Calculated properties

## chalcopyrite GaLiSe<sub>2</sub>
HSE06 results
median photon energy hν for optical transitions: 6.801 eV

## Ca4BiTe2Br [Cccm]
PBEsol results
median photon energy hν for optical transitions: 3.832 eV

## cubic Ga<sub>3</sub>N<sub>4</sub>Sc [#215]
r²SCAN results
median photon energy hν for optical transitions: 6.794 eV
ΔE<sub>mix</sub> vs. F-43m ScN and F-43m GaN: 64.05 meV per atom

## orthorhombic CdF<sub>4</sub>H<sub>2</sub> [#70]
HSE06 results
median photon energy hν for optical transitions: 17.27 eV

## monoclinic CdKNaS<sub>4</sub>Sn [#5]
HSE06 results
median photon energy hν for optical transitions: 6.966 eV

## orthorhombic CdGeLi<sub>2</sub>O<sub>4</sub> [#31]
optPBE-vdW results
median photon energy hν for optical transitions: 8.604 eV

## rhombohedral HfS<sub>3</sub>Se<sub>3</sub>TiZr [#146]
CAM-B3LYP results
median photon energy hν for optical transitions: 7.205 eV

## tetragonal Na<sub>6</sub>O<sub>9</sub>S<sub>2</sub> [#139], selenium substituting for oxygen (Se<sub>O</sub>) (6-fold site), 1 in every 18 substituted
r²SCAN results
median photon energy hν for optical transitions: 11.15 eV

## triclinic Si<sub>3</sub>Sn [#1]
r²SCAN results
median photon energy hν for optical transitions: 2.801 eV
enthalpy of mixing ΔH<sub>mix</sub> with respect to pure P43212 silicon and P43212 tin: 97.07 meV per atom

## cubic KO<sub>3</sub>Ta [#221], arsenic substituting for tantalum (As<sub>Ta</sub>), As doping level: 25%
revTPSS results
median photon energy hν for optical transitions: 6.075 eV

## KRbCa<sub>2</sub>As<sub>2</sub> [P4mm]
r2SCAN-L results
median photon energy hν for optical transitions: 3.888 eV

## monoclinic Ag<sub>4</sub>Cd<sub>2</sub>GeS<sub>8</sub>Si [#6]
OFR2 results
median photon energy hν for optical transitions: 5.413 eV